DFT results

According to PBE0-D3(BJ)/SMD//B3LYP-D4, the Si(OH)3-Si(SiH3)2GeH3/H2O etch reaction (SiGe cluster model, Si-Si bond breaking, aqueous) (neat H₂O, associative path, 3 added explicit H₂O) (remark: this method missed its lab check) has a Gibbs energy of the reactant complex relative to the separated reactants (25 °C) of 0.2 kJ/mol, a Gibbs energy of the first transition state relative to the separated reactants (Si-O forms, 25 °C) of 59.9 kJ/mol, a Gibbs energy of the first intermediate relative to the separated reactants (adduct, 25 °C) of 51.4 kJ/mol, a Gibbs energy of the second transition state relative to the separated reactants (Si-Si breaks, 25 °C) of 71.4 kJ/mol, a Gibbs energy of the second intermediate relative to the separated reactants (with the bond broken and a new group on the center, 25 °C) of 48.2 kJ/mol and a Gibbs energy of the third transition state relative to the separated reactants (H transfer, 25 °C) of 63.6 kJ/mol.
According to LC-ωPBE-D3(BJ)/SMD//B3LYP-D4, acid hydrolysis of the Zn–Te bond in the ZnTe cluster model Zn(OH)(H2O)2-TeH by aqueous H3O⁺ (extra explicit H2O: 3, etchant: 1 mol/L, reaction type: hydrolysis) (remark: this method missed its lab check; includes the metal's uptake of water; the metal may hold too few waters) has a Gibbs energy of the reactant complex relative to the separated reactants (25 °C) of -32.5 kJ/mol, a Gibbs energy of the transition state relative to the separated reactants (Zn-Te breaks, 25 °C) of 11.3 kJ/mol and a Gibbs energy of the product complex relative to the separated reactants (25 °C) of -8.9 kJ/mol.
At the PBE0-D3(BJ)/SMD//B3LYP-D4 level, the aqueous cleavage of the Si-Ge bond of Si(OH)-Ge at a corner of a ten-atom cage cut from silicon and capped with H, as on a (111) face, with Si elsewhere (a cluster model of SiGe) by HF (3 further explicit waters, etchant at 1 mol/L, associative path) (remark: this method missed its lab check) shows a Gibbs energy of the reactant complex relative to the separated reactants (25 °C) of 12.9 kJ/mol, a Gibbs energy of the first transition state relative to the separated reactants (Si-F forms and 2 H transfers, 25 °C) of 60.0 kJ/mol, a Gibbs energy of the first intermediate relative to the separated reactants (adduct, 25 °C) of 53.3 kJ/mol, a Gibbs energy of the second intermediate relative to the separated reactants (with the bond broken and a new group on the center, 25 °C) of 61.9 kJ/mol and a Gibbs energy of the product complex relative to the separated reactants (25 °C) of -33.4 kJ/mol.
At the PBE0-D3(BJ)/SMD//B3LYP-D4 level, the breaking of the germanium-germanium bond in GeH2(GeH3)-GeH3 (a molecular model of germanium) by the HF2⁻ ion in water (4 extra explicit H2O, [etchant] = 1 M, direct route, no adduct) (remark: this method missed its lab check) shows a Gibbs energy of the reactant complex relative to the separated reactants (25 °C) of 24.2 kJ/mol and a Gibbs energy of the intermediate relative to the separated reactants (with the bond broken and a new group on the center, 25 °C) of 141.7 kJ/mol.
At the ωB97M-V/C-PCM//B3LYP-D4 level, neutral Si–O bond hydrolysis in SiF3–OSiH3 (SiO2 cluster model) in water (1 extra explicit H2O, pure water, associative mechanism) (remark: this method missed its lab check) shows a Gibbs energy of the reactant complex relative to the separated reactants (25 °C) of 19.6 kJ/mol, a Gibbs energy of the first intermediate relative to the separated reactants (adduct, 25 °C) of 18.2 kJ/mol, a Gibbs energy of the second transition state relative to the separated reactants (2 H transfers, 25 °C) of 62.1 kJ/mol, a Gibbs energy of the second intermediate relative to the separated reactants (adduct, 25 °C) of 29.5 kJ/mol, a Gibbs energy of the third transition state relative to the separated reactants (Si-O breaks, 25 °C) of 31.4 kJ/mol and a Gibbs energy of the product complex relative to the separated reactants (25 °C) of 25.9 kJ/mol.
According to r2SCAN-D4/SMD//B3LYP-D4, GeH3-H with its Ge-H bond oxidized by H2O2 and F⁻ in aqueous solution (+3 explicit H2O, [preassociated etchant] = 1 M, one-step oxidation) (remark: this method missed its lab check) has a Gibbs energy of the reactant complex relative to the separated reactants (25 °C) of 20.5 kJ/mol, a Gibbs energy of the transition state relative to the separated reactants (Ge-O forms, H-O forms, Ge-H breaks, O-O breaks and H transfer, 25 °C) of 129.0 kJ/mol and a Gibbs energy of the product complex relative to the separated reactants (25 °C) of -334.7 kJ/mol.
According to r2SCAN-D4/SMD//B3LYP-D4, the aqueous oxidation of the Si-Si bond of Si(OH)F-Si on an edge of a ten-atom cage cut from silicon and capped with H, as on a (100) face (a cluster model of silicon) by H2O2 with HF (3 further explicit waters, etchant at 1 mol/L, its parts already together, multistep oxidation) (remark: this method missed its lab check) has a Gibbs energy of the reactant complex relative to the separated reactants (25 °C) of 16.4 kJ/mol, a Gibbs energy of the first transition state relative to the separated reactants (Si-O forms and H transfer, 25 °C) of 45.0 kJ/mol, a Gibbs energy of the intermediate relative to the separated reactants (adduct, 25 °C) of 34.7 kJ/mol, a Gibbs energy of the second transition state relative to the separated reactants (Si-O forms, Si-Si breaks, O-O breaks and H transfer, 25 °C) of 28.6 kJ/mol and a Gibbs energy of the product complex relative to the separated reactants (25 °C) of -501.3 kJ/mol.
At the r2SCAN-D4/SMD//B3LYP-D4 level, the aqueous oxidation of the Si-H bond of Si(OSiH3)2(SiH3)-H (a cluster model of silicon's native oxide) by ClO⁻ (3 further explicit waters, etchant at 1 mol/L, multistep oxidation) (remark: this method missed its lab check) shows a Gibbs energy of the reactant complex relative to the separated reactants (25 °C) of 33.8 kJ/mol, a Gibbs energy of the intermediate relative to the separated reactants (adduct, 25 °C) of 11.2 kJ/mol, a Gibbs energy of the second transition state relative to the separated reactants (H-O forms, Si-H breaks and O-Cl breaks, 25 °C) of 31.3 kJ/mol and a Gibbs energy of the product complex relative to the separated reactants (25 °C) of -407.3 kJ/mol.
According to ωB97M-V/C-PCM//B3LYP-D4, Si-Si bond cleavage in SiF3-Si(OH)3 (a cluster model of silicon) by OH⁻ in aqueous solution (with 3 extra explicit water molecules and 1 M etchant, via an associative route) (remark: this method missed its lab check) has a Gibbs energy of the reactant complex relative to the separated reactants (25 °C) of -40.4 kJ/mol, a Gibbs energy of the first transition state relative to the separated reactants (Si-O forms and 2 H transfers, 25 °C) of -16.7 kJ/mol, a Gibbs energy of the intermediate relative to the separated reactants (adduct, 25 °C) of -83.7 kJ/mol, a Gibbs energy of the second transition state relative to the separated reactants (Si-Si breaks and H transfer, 25 °C) of 2.5 kJ/mol and a Gibbs energy of the product complex relative to the separated reactants (25 °C) of -220.9 kJ/mol.
At the ωB97M-V/SMD//B3LYP-D4 level, the aqueous cleavage of the Si-C bond of Si(OH)F2-CH2SiH3 (a cluster model of SiC or SiCO) by water (helped by NH3) (3 further explicit waters, etchant at 1 mol/L, associative path) (remark: this method missed its lab check) shows a Gibbs energy of the reactant complex relative to the separated reactants (25 °C) of 0.8 kJ/mol, a Gibbs energy of the first transition state relative to the separated reactants (Si-O forms and H transfer, 25 °C) of 39.7 kJ/mol, a Gibbs energy of the intermediate relative to the separated reactants (adduct, 25 °C) of -6.1 kJ/mol, a Gibbs energy of the second transition state relative to the separated reactants (Si-C breaks and H transfer, 25 °C) of 130.7 kJ/mol and a Gibbs energy of the product complex relative to the separated reactants (25 °C) of -93.4 kJ/mol.
At the PBE0-D3(BJ)/SMD//B3LYP-D4 level, the aqueous cleavage of the Zr-O bond of Zr(OH)3-OZr(OH)3 (a cluster model of ZrO2) by OH⁻ (no further explicit waters, etchant at 1 mol/L, hydrolysis) (remark: this method missed its lab check; includes the metal's uptake of water; the metal may hold too few waters; with so few waters the separated reactants lie too high, so the etchant seems too reactive; forms with a further bridge, which can be much lower, were left out) shows a Gibbs energy of the reactant complex relative to the separated reactants (25 °C) of -85.7 kJ/mol, a Gibbs energy of the transition state relative to the separated reactants (Zr-O breaks, 25 °C) of -13.1 kJ/mol and a Gibbs energy of the product complex relative to the separated reactants (25 °C) of -17.6 kJ/mol.
At the r2SCAN-D4/SMD//B3LYP-D4 level, aqueous-phase hydrolytic cleavage of the Si–H bond of SiH3-H with H3O⁺ as the acid (3 extra explicit H2O, [etchant] = 1 M, direct route, no adduct) (remark: this method missed its lab check; probably too high, as the hydronium must stay beside the bond) shows a Gibbs energy of the reactant complex relative to the separated reactants (25 °C) of 30.4 kJ/mol, a Gibbs energy of the transition state relative to the separated reactants (Si-O forms, Si-H breaks and 3 H transfers, 25 °C) of 116.9 kJ/mol and a Gibbs energy of the product complex relative to the separated reactants (25 °C) of -20.8 kJ/mol.
At the ωB97M-V/SMD//B3LYP-D4 level, the aqueous oxidation of the Si-Ge bond of SiH(GeH3)(OH)-GeH3 (a cluster model of SiGe) by H2SO5 (3 further explicit waters, etchant at 1 mol/L, its parts already together, multistep oxidation) (remark: this method missed its lab check) shows a Gibbs energy of the reactant complex relative to the separated reactants (25 °C) of 15.4 kJ/mol, a Gibbs energy of the first transition state relative to the separated reactants (Si-O forms and H transfer, 25 °C) of 62.3 kJ/mol, a Gibbs energy of the first intermediate relative to the separated reactants (adduct, 25 °C) of 52.8 kJ/mol, a Gibbs energy of the second transition state relative to the separated reactants (H transfer, 25 °C) of 55.3 kJ/mol, a Gibbs energy of the second intermediate relative to the separated reactants (adduct, 25 °C) of 44.0 kJ/mol and a Gibbs energy of the product complex relative to the separated reactants (25 °C) of -447.0 kJ/mol.
According to ωB97M-V/SMD//B3LYP-D4, the aqueous cleavage of the Si-H bond of Si(OH)-H on an edge of a ten-atom cage cut from silicon and capped with H, as on a (100) face (a cluster model of silicon) by acid hydrolysis with H3O⁺ (3 further explicit waters, etchant at 1 mol/L, direct path with no adduct) (remark: this method missed its lab check; probably too high, as the hydronium must stay beside the bond) has a Gibbs energy of the reactant complex relative to the separated reactants (25 °C) of 28.0 kJ/mol, a Gibbs energy of the transition state relative to the separated reactants (Si-O forms, Si-H breaks and H transfer, 25 °C) of 117.6 kJ/mol and a Gibbs energy of the product complex relative to the separated reactants (25 °C) of -36.1 kJ/mol.
At the LC-ωPBE-D3(BJ)/SMD//B3LYP-D4 level, the aqueous reaction Si(NH2)2NH(SiH2NH)3 (ring cluster model of silicon nitride) + H3O⁺ with acid hydrolysis of the Si–N bond at Si(NH2)2-NH (with 3 extra explicit water molecules and 1 M etchant, via an associative route) (remark: this method missed its lab check) shows a Gibbs energy of the reactant complex relative to the separated reactants (25 °C) of -18.6 kJ/mol, a Gibbs energy of the first transition state relative to the separated reactants (Si-O forms, 25 °C) of -0.8 kJ/mol, a Gibbs energy of the first intermediate relative to the separated reactants (adduct, 25 °C) of -15.1 kJ/mol, a Gibbs energy of the second transition state relative to the separated reactants (H transfer, 25 °C) of -13.3 kJ/mol, a Gibbs energy of the second intermediate relative to the separated reactants (adduct, 25 °C) of -21.2 kJ/mol and a Gibbs energy of the third transition state relative to the separated reactants (2 H transfers, 25 °C) of -1.0 kJ/mol.
At the PBE0-D3(BJ)/SMD//B3LYP-D4 level, the aqueous cleavage of the Ge-H bond of GeH3-H by HF with H3O⁺ (3 further explicit waters, etchant at 1 mol/L, its parts already together, direct path with no adduct) (remark: this method missed its lab check) shows a Gibbs energy of the reactant complex relative to the separated reactants (25 °C) of 24.9 kJ/mol, a Gibbs energy of the transition state relative to the separated reactants (Ge-F forms, Ge-H breaks and 3 H transfers, 25 °C) of 128.1 kJ/mol and a Gibbs energy of the product complex relative to the separated reactants (25 °C) of 20.4 kJ/mol.
At the PBE0-D3(BJ)/SMD//B3LYP-D4 level, water-induced Ge–N bond breaking at an oxidized germanium nitride surface under aqueous conditions (cluster model: GeF3-NH2) (neat H₂O, associative path, 3 added explicit H₂O) (remark: this method missed its lab check) shows a Gibbs energy of the reactant complex relative to the separated reactants (25 °C) of 22.5 kJ/mol, a Gibbs energy of the first intermediate relative to the separated reactants (adduct, 25 °C) of -19.1 kJ/mol, a Gibbs energy of the second transition state relative to the separated reactants (H transfer, 25 °C) of -19.0 kJ/mol, a Gibbs energy of the second intermediate relative to the separated reactants (adduct, 25 °C) of -27.1 kJ/mol, a Gibbs energy of the third transition state relative to the separated reactants (2 H transfers, 25 °C) of -23.9 kJ/mol and a Gibbs energy of the third intermediate relative to the separated reactants (adduct, 25 °C) of -52.9 kJ/mol.
According to LC-ωPBE-D3(BJ)/SMD//B3LYP-D4, the aqueous cleavage of the Zn-O bond of Zn(OH)(H2O)2-OZn(OH)(H2O)2 (a cluster model of an oxide of In, Ga, Zn or Sn, such as IGZO or ITO) by acid hydrolysis with H3O⁺ (extra explicit H2O: 3, etchant: 1 mol/L, reaction type: hydrolysis) (remark: this method missed its lab check; includes the metal's uptake of water; the metal may hold too few waters; forms with a further bridge, which can be much lower, were left out) has a Gibbs energy of the reactant complex relative to the separated reactants (25 °C) of -46.8 kJ/mol and a Gibbs energy of the transition state relative to the separated reactants (Zn-O breaks, 25 °C) of -8.2 kJ/mol.
According to LC-ωPBE-D3(BJ)/SMD//B3LYP-D4, the aqueous cleavage of the Si-H bond of Si(OSiH3)2(SiH3)-H (a cluster model of silicon's native oxide) by water (helped by H3PO4) (3 further explicit waters, etchant at 1 mol/L, associative path) (remark: this method missed its lab check) has a Gibbs energy of the reactant complex relative to the separated reactants (25 °C) of 26.9 kJ/mol, a Gibbs energy of the first transition state relative to the separated reactants (Si-O forms and 2 H transfers, 25 °C) of 86.0 kJ/mol, a Gibbs energy of the intermediate relative to the separated reactants (adduct, 25 °C) of 67.0 kJ/mol, a Gibbs energy of the second transition state relative to the separated reactants (Si-H breaks and H transfer, 25 °C) of 101.0 kJ/mol and a Gibbs energy of the product complex relative to the separated reactants (25 °C) of -50.1 kJ/mol.
At the ωB97M-V/C-PCM//B3LYP-D4 level, the aqueous cleavage of the Si-O bond of SiH2(GeH3)-OH (a cluster model of SiGe) by HF2⁻ (3 further explicit waters, etchant at 1 mol/L, associative path) (remark: this method missed its lab check) shows a Gibbs energy of the reactant complex relative to the separated reactants (25 °C) of 21.3 kJ/mol, a Gibbs energy of the first intermediate relative to the separated reactants (adduct, 25 °C) of 28.3 kJ/mol, a Gibbs energy of the second transition state relative to the separated reactants (2 H transfers, 25 °C) of 42.6 kJ/mol, a Gibbs energy of the second intermediate relative to the separated reactants (adduct, 25 °C) of 19.6 kJ/mol and a Gibbs energy of the product complex relative to the separated reactants (25 °C) of -5.1 kJ/mol.
According to ωB97M-V/C-PCM//B3LYP-D4, the aqueous cleavage of the Si-Ge bond of Si(OH)-Ge at a corner of a ten-atom cage cut from silicon and capped with H, as on a (111) face, with Si elsewhere (a cluster model of SiGe) by HF2⁻ (with 3 extra explicit water molecules and 1 M etchant, via an associative route) (remark: this method missed its lab check) has a Gibbs energy of the reactant complex relative to the separated reactants (25 °C) of 23.5 kJ/mol, a Gibbs energy of the first transition state relative to the separated reactants (Si-F forms, 25 °C) of 45.0 kJ/mol, a Gibbs energy of the first intermediate relative to the separated reactants (adduct, 25 °C) of 31.1 kJ/mol, a Gibbs energy of the second intermediate relative to the separated reactants (with the bond broken and a new group on the center, 25 °C) of 30.9 kJ/mol, a Gibbs energy of the third transition state relative to the separated reactants (H transfer, 25 °C) of 51.3 kJ/mol and a Gibbs energy of the product complex relative to the separated reactants (25 °C) of -30.4 kJ/mol.
At the ωB97M-V/SMD//B3LYP-D4 level, HF-mediated Ga–N bond scission in the GaN model cluster GaCl2(H2O)-NHGa(OH)2(H2O) in water (pathway with the entering group first bound to the metal, at 1 M etchant with 3 more explicit waters) (remark: this method missed its lab check; includes the metal's uptake of water; the metal may hold too few waters; forms with a further bridge, which can be much lower, were left out) shows a Gibbs energy of the reactant complex relative to the separated reactants (25 °C) of -5.5 kJ/mol, a Gibbs energy of the first transition state relative to the separated reactants (Ga-F forms, 25 °C) of 15.4 kJ/mol, a Gibbs energy of the intermediate relative to the separated reactants (with the bond whole and a new group other than water on the metal, 25 °C) of -16.1 kJ/mol, a Gibbs energy of the second transition state relative to the separated reactants (Ga-N breaks, 25 °C) of 40.8 kJ/mol and a Gibbs energy of the product complex relative to the separated reactants (25 °C) of -36.2 kJ/mol.
At the LC-ωPBE-D3(BJ)/SMD//B3LYP-D4 level, the aqueous-phase H2O2 oxidation of the Si(SiH3)F2-SiH3 cluster model of Si at its Si-Si bond (microsolvated by 4 additional H2O, c(etchant) = 1 mol/L, oxidation in multiple steps) (remark: this method missed its lab check) shows a Gibbs energy of the reactant complex relative to the separated reactants (25 °C) of 27.0 kJ/mol, a Gibbs energy of the first transition state relative to the separated reactants (Si-O forms and H transfer, 25 °C) of 34.1 kJ/mol, a Gibbs energy of the intermediate relative to the separated reactants (adduct, 25 °C) of 35.1 kJ/mol, a Gibbs energy of the second transition state relative to the separated reactants (Si-O forms, Si-Si breaks, O-O breaks and H transfer, 25 °C) of 73.7 kJ/mol and a Gibbs energy of the product complex relative to the separated reactants (25 °C) of -513.8 kJ/mol.
According to r2SCAN-D4/SMD//B3LYP-D4, the aqueous cleavage of the Si-O bond of Si(OH)2F-OSi(OH)3 (a cluster model of SiO2) by H3PO4 (6 further explicit waters, etchant at 1 mol/L, associative path) (remark: this method missed its lab check) has a Gibbs energy of the reactant complex relative to the separated reactants (25 °C) of -7.4 kJ/mol, a Gibbs energy of the first transition state relative to the separated reactants (Si-O forms, 25 °C) of 26.4 kJ/mol, a Gibbs energy of the first intermediate relative to the separated reactants (adduct, 25 °C) of 15.1 kJ/mol, a Gibbs energy of the second transition state relative to the separated reactants (H transfer, 25 °C) of 42.9 kJ/mol, a Gibbs energy of the second intermediate relative to the separated reactants (adduct, 25 °C) of 45.0 kJ/mol and a Gibbs energy of the third transition state relative to the separated reactants (Si-O breaks, 25 °C) of 48.0 kJ/mol.
At the ωB97M-V/C-PCM//B3LYP-D4 level, the aqueous oxidation of the Si-P bond of SiH2(OH)-PH2 (a cluster model of phosphorus-doped silicon) by H2O2 with F⁻ (stepwise oxidation mechanism, with 3 additional explicit waters, etchant as a preformed complex at 1 M) (remark: this method missed its lab check) shows a Gibbs energy of the reactant complex relative to the separated reactants (25 °C) of 13.6 kJ/mol, a Gibbs energy of the first transition state relative to the separated reactants (Si-O forms and H transfer, 25 °C) of 48.0 kJ/mol, a Gibbs energy of the intermediate relative to the separated reactants (adduct, 25 °C) of 43.8 kJ/mol, a Gibbs energy of the second transition state relative to the separated reactants (P-O forms, Si-P breaks, O-O breaks and 2 H transfers, 25 °C) of 75.3 kJ/mol and a Gibbs energy of the product complex relative to the separated reactants (25 °C) of -402.1 kJ/mol.
According to r2SCAN-D4/SMD//B3LYP-D4, the aqueous cleavage of the Si-N bond of Si(OPO(OH)2)(OH)2-NHSiH3 (a cluster model of nitride in phosphoric acid) by H2PO4⁻ (with 3 extra explicit water molecules and 1 M etchant, via an associative route) (remark: this method missed its lab check) has a Gibbs energy of the reactant complex relative to the separated reactants (25 °C) of -47.6 kJ/mol, a Gibbs energy of the first transition state relative to the separated reactants (Si-O forms, 25 °C) of -11.1 kJ/mol, a Gibbs energy of the intermediate relative to the separated reactants (adduct, 25 °C) of -47.3 kJ/mol, a Gibbs energy of the second transition state relative to the separated reactants (Si-N breaks, 25 °C) of -38.6 kJ/mol and a Gibbs energy of the product complex relative to the separated reactants (25 °C) of -81.8 kJ/mol.
At the ωB97M-V/C-PCM//B3LYP-D4 level, the splitting in aqueous solution, by the F⁻ anion with the NH4⁺ cation, of the Si–N bond in the Si(OH)3-NHSi(OH)3 cluster used to model silicon nitride (3 extra explicit H2O, [preassociated etchant] = 1 M, associative mechanism) (remark: this method missed its lab check) shows a Gibbs energy of the reactant complex relative to the separated reactants (25 °C) of -3.0 kJ/mol, a Gibbs energy of the first transition state relative to the separated reactants (Si-F forms, 25 °C) of 28.7 kJ/mol, a Gibbs energy of the first intermediate relative to the separated reactants (adduct, 25 °C) of 15.9 kJ/mol, a Gibbs energy of the second transition state relative to the separated reactants (H transfer, 25 °C) of 28.9 kJ/mol, a Gibbs energy of the second intermediate relative to the separated reactants (adduct, 25 °C) of -1.2 kJ/mol and a Gibbs energy of the third transition state relative to the separated reactants (Si-N breaks, 25 °C) of 15.1 kJ/mol.
At the ωB97M-V/C-PCM//B3LYP-D4 level, the water-only wet step that hydrolyses the Si-O bond of Si(CH2Cl)(CH3)2-OSiH3 (silylated oxide or low-k film cluster model) (neat H₂O, associative path, 3 added explicit H₂O) (remark: this method missed its lab check) shows a Gibbs energy of the reactant complex relative to the separated reactants (25 °C) of 27.8 kJ/mol, a Gibbs energy of the first transition state relative to the separated reactants (Si-O forms, 25 °C) of 128.8 kJ/mol, a Gibbs energy of the first intermediate relative to the separated reactants (adduct, 25 °C) of 127.0 kJ/mol, a Gibbs energy of the second intermediate relative to the separated reactants (adduct, 25 °C) of 141.1 kJ/mol, a Gibbs energy of the third transition state relative to the separated reactants (Si-O breaks and 2 H transfers, 25 °C) of 142.0 kJ/mol and a Gibbs energy of the product complex relative to the separated reactants (25 °C) of 33.4 kJ/mol.
At the ωB97M-V/C-PCM//B3LYP-D4 level, Al–N bond cleavage by aqueous HF in [Al(OH)3–NH2]⁻ (a cluster model of AlN in alkaline solution) (pathway with the entering group first bound to the metal, at 1 M etchant with 3 more explicit waters) (remark: this method missed its lab check; includes the metal's uptake of water; the metal may hold too few waters) shows a Gibbs energy of the reactant complex relative to the separated reactants (25 °C) of -72.1 kJ/mol.
According to ωB97M-V/SMD//B3LYP-D4, Ge–O bond cleavage by F⁻ in the germanium silicate cluster model GeF3-OSi(OH)3 in aqueous solution (with 3 extra explicit water molecules and 1 M etchant, via an associative route) (remark: this method missed its lab check) has a Gibbs energy of the reactant complex relative to the separated reactants (25 °C) of 12.8 kJ/mol, a Gibbs energy of the first intermediate relative to the separated reactants (adduct, 25 °C) of -78.6 kJ/mol, a Gibbs energy of the second transition state relative to the separated reactants (Ge-O forms, 25 °C) of -60.6 kJ/mol, a Gibbs energy of the second intermediate relative to the separated reactants (adduct, 25 °C) of -92.8 kJ/mol, a Gibbs energy of the third transition state relative to the separated reactants (2 H transfers, 25 °C) of -57.8 kJ/mol and a Gibbs energy of the third intermediate relative to the separated reactants (adduct, 25 °C) of -72.6 kJ/mol.
At the PBE0-D3(BJ)/SMD//B3LYP-D4 level, HCl-mediated Al–N bond scission in the AlN model cluster Al(OH)2(H2O)-NH2 in water (1 M pre-complexed etchant, +3 explicit H2O, new metal-ligand bond forms first) (remark: this method missed its lab check; includes the metal's uptake of water; the metal may hold too few waters) shows a Gibbs energy of the reactant complex relative to the separated reactants (25 °C) of -20.0 kJ/mol, a Gibbs energy of the first transition state relative to the separated reactants (Al-Cl forms and H transfer, 25 °C) of -1.2 kJ/mol, a Gibbs energy of the intermediate relative to the separated reactants (with the bond whole and a new group other than water on the metal, 25 °C) of -11.0 kJ/mol, a Gibbs energy of the second transition state relative to the separated reactants (Al-N breaks, 25 °C) of 21.1 kJ/mol and a Gibbs energy of the product complex relative to the separated reactants (25 °C) of -33.5 kJ/mol.
At the ωB97M-V/C-PCM//B3LYP-D4 level, the aqueous cleavage of the Ga-O bond of GaF2(H2O)-OGa(OH)2(H2O) (a cluster model of Ga2O3) by HF (3 further explicit waters, etchant at 1 mol/L, a path on which the metal first binds the new group) (remark: this method missed its lab check; includes the metal's uptake of water; the metal may hold too few waters; forms with a further bridge, which can be much lower, were left out) shows a Gibbs energy of the reactant complex relative to the separated reactants (25 °C) of -41.4 kJ/mol, a Gibbs energy of the first transition state relative to the separated reactants (Ga-F forms and H transfer, 25 °C) of -19.3 kJ/mol, a Gibbs energy of the intermediate relative to the separated reactants (with the bond whole and a new group other than water on the metal, 25 °C) of -58.6 kJ/mol and a Gibbs energy of the product complex relative to the separated reactants (25 °C) of -39.8 kJ/mol.